Calculated properties

cubic double perovskite Sr₂MgTeO₆ by r2SCAN meta-GGA -> E(VB) − E(VB−1) 0.00 eV
SnGeSe₂ in Pmc2₁, No. 26 by r2SCAN+rVV10 -> volume 25 Å3/atom